Computed values

LiBaOH (P4/nmm)
functional: MACE-MPA-0 (machine-learned potential)
C44: 19.35 GPa
VRH Poisson's ratio: 0.282
v$_L$ (polycrystal): 4.396 km/s
aggregate shear-wave velocity V$_S$: 2.423 km/s
Θ$_D$ (elastic): 326.4 K

MgSc$_2$HfO$_6$ (R$\bar{3}$)
functional: MACE-MPA-0 (machine-learned potential)
C44: 39.97 GPa
VRH Poisson's ratio: 0.245
v$_L$ (polycrystal): 6.252 km/s
aggregate shear-wave velocity V$_S$: 3.633 km/s
Θ$_D$ (elastic): 517.4 K

Y$_2$PdCd (P4/mmm)
functional: PET-OMAD-S (machine-learned potential)
C44: 34.53 GPa
VRH Poisson's ratio: 0.329
v$_L$ (polycrystal): 3.972 km/s
aggregate shear-wave velocity V$_S$: 2.007 km/s
Θ$_D$ (elastic): 236.2 K

HfAuAg (I4mm)
functional: PET-OMat-S (machine-learned potential)
C44: 53.62 GPa
VRH Poisson's ratio: 0.399

MoRuAg (I4mm)
functional: PET-OMAD-S (machine-learned potential)
C44: 87.85 GPa
VRH Poisson's ratio: 0.345
v$_L$ (polycrystal): 4.583 km/s
aggregate shear-wave velocity V$_S$: 2.232 km/s
Θ$_D$ (elastic): 300.2 K

SrPt2Al9 (P6/mmm)
functional: MACE-MPA-0 (machine-learned potential)
C44: 43.10 GPa
VRH Poisson's ratio: 0.324
v$_L$ (polycrystal): 5.074 km/s
aggregate shear-wave velocity V$_S$: 2.591 km/s
Θ$_D$ (elastic): 321.9 K

TiRhGa (P6$_3$/mmc)
functional: PET-OMAD-S (machine-learned potential)
C44: 6.87 GPa
VRH Poisson's ratio: 0.414
v$_L$ (polycrystal): 4.909 km/s
aggregate shear-wave velocity V$_S$: 1.879 km/s
Θ$_D$ (elastic): 261.6 K

ScZrRhCu (F$\bar{4}$3m)
functional: DFT-PBEsol
C44: 49.94 GPa
VRH Poisson's ratio: 0.366
v$_L$ (polycrystal): 5.092 km/s
aggregate shear-wave velocity V$_S$: 2.338 km/s
Θ$_D$ (elastic): 306.5 K

Mg$_4$SnS$_4$Te (R3m)
functional: PET-OMat-S (machine-learned potential)
C44: 38.44 GPa
VRH Poisson's ratio: 0.245
v$_L$ (polycrystal): 5.310 km/s
aggregate shear-wave velocity V$_S$: 3.084 km/s
Θ$_D$ (elastic): 370.5 K

Na$_3$Ag$_3$As$_2$ (R$\bar{3}$m)
functional: DFT-PBEsol
C44: 11.10 GPa
maximum phonon frequency at Γ (simulation cell): 260.4 cm^-1
VRH Poisson's ratio: 0.331
v$_L$ (polycrystal): 3.255 km/s
aggregate shear-wave velocity V$_S$: 1.638 km/s
Θ$_D$ (elastic): 193.2 K

Ca6PtO8 (Fm-3m)
functional: DFT-PBEsol
C44: 55.82 GPa
VRH Poisson's ratio: 0.255
v$_L$ (polycrystal): 6.629 km/s
aggregate shear-wave velocity V$_S$: 3.799 km/s
Θ$_D$ (elastic): 523.7 K

Pt$_3$Pd$_2$Cu (P$\bar{3}$m1)
functional: EAM (force field)
C44: 52.93 GPa
VRH Poisson's ratio: 0.382
v$_L$ (polycrystal): 4.384 km/s
aggregate shear-wave velocity V$_S$: 1.917 km/s
Θ$_D$ (elastic): 266.5 K

Mg$_3$ZrPd$_4$ (P4/mmm)
functional: PET-OMat-S (machine-learned potential)
C44: 55.85 GPa
VRH Poisson's ratio: 0.399

Hf2AlO (P63/mmc)
functional: MACE-MPA-0 (machine-learned potential)
C44: 100.3 GPa
VRH Poisson's ratio: 0.322
v$_L$ (polycrystal): 4.634 km/s
aggregate shear-wave velocity V$_S$: 2.376 km/s
Θ$_D$ (elastic): 316.8 K

Cd$_2$Zn$_5$S$_4$Se$_3$ (R3m)
functional: PET-OMAD-S (machine-learned potential)
C44: 21.56 GPa
VRH Poisson's ratio: 0.326
v$_L$ (polycrystal): 4.450 km/s
aggregate shear-wave velocity V$_S$: 2.261 km/s
Θ$_D$ (elastic): 269.1 K

LuSbS (I4/mmm)
functional: MACE-MPA-0 (machine-learned potential)
C44: 19.97 GPa
VRH Poisson's ratio: 0.280
v$_L$ (polycrystal): 3.687 km/s
aggregate shear-wave velocity V$_S$: 2.037 km/s
Θ$_D$ (elastic): 236.6 K

gallium orthoniobate (GaNbO$_4$) (I$\bar{4}$m2)
functional: PET-OMat-S+D3(BJ) (machine-learned potential)
C44: 26.67 GPa
VRH Poisson's ratio: 0.387
v$_L$ (polycrystal): 6.711 km/s
aggregate shear-wave velocity V$_S$: 2.877 km/s
Θ$_D$ (elastic): 416.4 K

GaAl4Sb5 (R3m)
functional: PET-OMAD-S+D3(BJ) (machine-learned potential)
C44: 25.50 GPa
VRH Poisson's ratio: 0.278
H$_V$ (empirical estimate): 4.396 GPa
v$_L$ (polycrystal): 4.509 km/s
aggregate shear-wave velocity V$_S$: 2.501 km/s
Θ$_D$ (elastic): 272.9 K

MoRhCu$_2$ (P4/mmm)
functional: PET-MAD-S 1.6 (machine-learned potential)
remark: doubtful: the cell is unstable against strain in DFT
C44: 63.67 GPa
VRH Poisson's ratio: 0.406

BeZnSi$_2$P$_4$ (I$\bar{4}$)
functional: PET-OMat-S (machine-learned potential)
C44: 77.36 GPa
VRH Poisson's ratio: 0.214
v$_L$ (polycrystal): 7.604 km/s
aggregate shear-wave velocity V$_S$: 4.586 km/s
Θ$_D$ (elastic): 575.6 K

KGaGeSe$_4$ (I$\bar{4}$)
functional: PET-OMAD-S+D3(BJ) (machine-learned potential)
C44: 7.12 GPa
maximum phonon frequency at Γ (simulation cell): 280.4 cm^-1
VRH Poisson's ratio: 0.289
v$_L$ (polycrystal): 2.779 km/s
aggregate shear-wave velocity V$_S$: 1.513 km/s
Θ$_D$ (elastic): 167.6 K

Au$_3$Cu$_2$In (P$\bar{6}$m2)
functional: DFT-PBEsol
C44: 40.92 GPa
direction-averaged Drude plasma frequency: 6.940 eV
Drude ħω_p (ab-plane component): 7.074 eV
ħω_p,c: 6.665 eV
direction-averaged ρλ: 10.51 10⁻¹⁶ Ω m²
ρλ perpendicular to the c-axis: 9.633 10⁻¹⁶ Ω m²

Cs$_3$Ag$_2$Cl (P4/mmm)
functional: SevenNet-l3i5 (machine-learned potential)
C44: 2.45 GPa
VRH Poisson's ratio: 0.332
v$_L$ (polycrystal): 1.998 km/s
aggregate shear-wave velocity V$_S$: 1.001 km/s
Θ$_D$ (elastic): 95.36 K

Ti$_4$PtZn (P4/mmm)
functional: PET-OMat-S (machine-learned potential)
C44: 94.50 GPa
VRH Poisson's ratio: 0.306
v$_L$ (polycrystal): 5.099 km/s
aggregate shear-wave velocity V$_S$: 2.697 km/s
Θ$_D$ (elastic): 354.6 K

CaRh$_2$GaGe (I4mm)
functional: PET-OMat-S (machine-learned potential)
C44: 40.83 GPa
VRH Poisson's ratio: 0.298
v$_L$ (polycrystal): 4.681 km/s
aggregate shear-wave velocity V$_S$: 2.510 km/s
Θ$_D$ (elastic): 315.5 K

Sc$_2$NS (P6$_3$/mmc)
functional: PET-OMat-S (machine-learned potential)
C44: 101.6 GPa
VRH Poisson's ratio: 0.219
v$_L$ (polycrystal): 8.151 km/s
aggregate shear-wave velocity V$_S$: 4.891 km/s
Θ$_D$ (elastic): 660.5 K

Zr$_2$NTe (P6$_3$/mmc)
functional: PET-MAD-S 1.6 (machine-learned potential)
C44: 96.02 GPa
VRH Poisson's ratio: 0.238
v$_L$ (polycrystal): 5.696 km/s
aggregate shear-wave velocity V$_S$: 3.338 km/s
Θ$_D$ (elastic): 423.3 K

Hf$_2$TaInC (P4/mmm)
functional: PET-OMat-S (machine-learned potential)
C44: 53.67 GPa
VRH Poisson's ratio: 0.321
v$_L$ (polycrystal): 4.350 km/s
aggregate shear-wave velocity V$_S$: 2.236 km/s
Θ$_D$ (elastic): 285.5 K

Cs$_5$AgBr$_4$ (I4/mmm)
functional: PET-MAD-S 1.6 (machine-learned potential)
C44: 2.89 GPa
VRH Poisson's ratio: 0.280
v$_L$ (polycrystal): 2.154 km/s
aggregate shear-wave velocity V$_S$: 1.191 km/s
Θ$_D$ (elastic): 107.5 K

Li$_2$RbPS$_4$ (I$\bar{4}$2m)
functional: PET-OMat-S (machine-learned potential)
C44: 12.93 GPa
VRH Poisson's ratio: 0.282
v$_L$ (polycrystal): 4.471 km/s
aggregate shear-wave velocity V$_S$: 2.463 km/s
Θ$_D$ (elastic): 287.6 K

NaAcPH (P4/nmm)
functional: SevenNet-0 (machine-learned potential)
C44: 22.72 GPa
VRH Poisson's ratio: 0.319
v$_L$ (polycrystal): 3.925 km/s
aggregate shear-wave velocity V$_S$: 2.025 km/s
Θ$_D$ (elastic): 244.3 K

Mg$_2$CdHg$_4$S$_7$ (R3m)
functional: PET-OMat-S+D3(BJ) (machine-learned potential)
C44: 13.55 GPa
VRH Poisson's ratio: 0.373
v$_L$ (polycrystal): 3.669 km/s
aggregate shear-wave velocity V$_S$: 1.651 km/s
Θ$_D$ (elastic): 190.3 K